DFT results

LAK on r2SCAN geometries run on a-InGaZnO₄ cooled at a rate of 270 × 10¹² K/s, O atom (bonded to 1 Ga and 2 Zn; 3.47 Å from the defect) at interstitial H (charge +1; as a hydroxyl; nearest metals Ga at 2.3 Å, Zn at 2.5 Å, Zn at 2.6 Å, Ga at 2.6 Å and Zn at 2.8 Å) (remark: such values missed their lab check; a learned potential made the glass; includes a lasting rearrangement of the glass) finished: quadrupole coupling C_Q of ¹⁷O = 4.07 MHz